{"compound": "orthorhombic Cd(SH)Br", "space_group": "Pmn2₁", "method": "r2SCAN+rVV10", "density [g/cm³]": 4.49, "energy above competing phases [meV/atom]": -15, "cohesive energy [eV/atom]": 2.73}
{"compound": "orthorhombic Mo₄O₁₁", "space_group": "Pmc2₁", "method": "r2SCAN+U", "density [g/cm³]": 3.99, "energy above competing phases [meV/atom]": 9, "states at Fermi level [per eV per atom]": 0.02}
{"compound": "orthorhombic LaRu₂B₂", "space_group": "Fddd", "method": "r²SCAN", "density [g/cm³]": 7.97, "energy above competing phases [meV/atom]": -65, "cohesive energy [eV/atom]": 6.36, "states at Fermi level [per eV per atom]": 0.38}
{"compound": "Ba2TiVS6", "space_group": "P-3m1", "method": "r²SCAN", "density [g/cm³]": 4.15, "energy above competing phases [meV/atom]": 28, "cohesive energy [eV/atom]": 4.90}
{"compound": "ferroelectric KH₂AsO₄", "method": "r2SCAN+rVV10", "density [g/cm³]": 2.95, "energy above competing phases [meV/atom]": -28, "cohesive energy [eV/atom]": 4.01, "measured": "KH2AsO4 (tetragonal, I-42d): density 2.867 g/cm³"}
{"compound": "YSc2Sb", "space_group": "Cmcm", "method": "r2SCAN+rVV10", "density [g/cm³]": 4.92, "energy above competing phases [meV/atom]": 16, "cohesive energy [eV/atom]": 4.65, "states at Fermi level [per eV per atom]": 0.56}
{"compound": "Ni6AlSi", "space_group": "Fm-3m", "method": "r²SCAN", "density [g/cm³]": 7.93, "energy above competing phases [meV/atom]": 10, "cohesive energy [eV/atom]": 4.94, "states at Fermi level [per eV per atom]": 0.67}
{"compound": "orthorhombic Sr₅In₂Bi₆", "space_group": "Pbam", "method": "r2SCAN+rVV10", "density [g/cm³]": 6.94, "energy above competing phases [meV/atom]": -18, "cohesive energy [eV/atom]": 3.19, "states at Fermi level [per eV per atom]": 0.16}
{"compound": "cubic ordered InAs₀.₉₃₇₅P₀.₀₆₂₅", "space_group": "I-43m", "method": "r2SCAN+rVV10", "density [g/cm³]": 5.56, "energy above competing phases [meV/atom]": 0, "cohesive energy [eV/atom]": 3.23}
{"compound": "orthorhombic Ba₅P₂O₂", "space_group": "Ima2", "method": "r²SCAN", "density [g/cm³]": 4.62, "energy above competing phases [meV/atom]": 10, "cohesive energy [eV/atom]": 4.43}
{"compound": "tetragonal Mn₃₁NbN₃₂", "space_group": "I4/mmm", "method": "r²SCAN", "density [g/cm³]": 6.25, "cohesive energy [eV/atom]": 4.66, "states at Fermi level [per eV per atom]": 0.303}
{"compound": "tetragonal InSn₂Br₅", "space_group": "I4/mcm", "method": "r2SCAN+rVV10", "density [g/cm³]": 5.12, "energy above competing phases [meV/atom]": 0, "cohesive energy [eV/atom]": 2.94}
{"compound": "triclinic Hg₃Cd₈ReTe₁₂", "space_group": "P1", "method": "r2SCAN+rVV10", "density [g/cm³]": 6.53, "cohesive energy [eV/atom]": 2.35}
{"compound": "rhombohedral BaCu₄As₂", "space_group": "R-3m", "method": "GGA-PBEsol", "density [g/cm³]": 7.42, "energy above competing phases [meV/atom]": 44, "states at Fermi level [per eV per atom]": 0.32}
{"compound": "tetragonal ordered HgTe₀.₈Se₀.₂", "space_group": "I-4", "method": "r2SCAN+rVV10", "density [g/cm³]": 7.89, "energy above competing phases [meV/atom]": 8, "cohesive energy [eV/atom]": 1.81, "states at Fermi level [per eV per atom]": 0.01}
{"compound": "rhombohedral Ca₂Au₃Pb₂", "space_group": "R-3m", "method": "r2SCAN+rVV10", "density [g/cm³]": 10.92, "energy above competing phases [meV/atom]": -6, "cohesive energy [eV/atom]": 3.75, "states at Fermi level [per eV per atom]": 0.31}
{"compound": "Mg8GaSb7F40", "space_group": "P1", "method": "r²SCAN", "density [g/cm³]": 4.12, "energy above competing phases [meV/atom]": 49, "cohesive energy [eV/atom]": 4.28}
{"compound": "monoclinic CsTeSe₃", "space_group": "P2₁/c", "method": "r2SCAN+rVV10", "density [g/cm³]": 4.92, "energy above competing phases [meV/atom]": -19, "cohesive energy [eV/atom]": 2.85}
{"compound": "rhombohedral Mg₁₅BeB₁₄₄N₁₆", "space_group": "R3m", "method": "r²SCAN", "density [g/cm³]": 2.59, "energy above competing phases [meV/atom]": 6, "cohesive energy [eV/atom]": 6.09}
{"compound": "La3CoO7", "space_group": "Cmcm", "method": "r²SCAN", "density [g/cm³]": 6.42, "energy above competing phases [meV/atom]": 74, "cohesive energy [eV/atom]": 6.11}
{"compound": "trigonal Sr₂CaO₃", "space_group": "P-3m1", "system": "non-spin-polarized", "method": "r²SCAN", "density [g/cm³]": 4.55, "cohesive energy [eV/atom]": 5.40}
{"compound": "Ti19O30", "space_group": "P1", "method": "r²SCAN", "density [g/cm³]": 4.50, "energy above competing phases [meV/atom]": 14, "cohesive energy [eV/atom]": 6.74, "states at Fermi level [per eV per atom]": 0.18}
{"compound": "rhombohedral Ti₅Sn₂C₃", "space_group": "R-3m", "method": "r²SCAN", "density [g/cm³]": 6.12, "energy above competing phases [meV/atom]": 0, "cohesive energy [eV/atom]": 6.13, "states at Fermi level [per eV per atom]": 0.33}
{"compound": "cubic HoCd", "space_group": "Pm-3m", "method": "r²SCAN", "density [g/cm³]": 9.08, "energy above competing phases [meV/atom]": -65, "states at Fermi level [per eV per atom]": 0.81}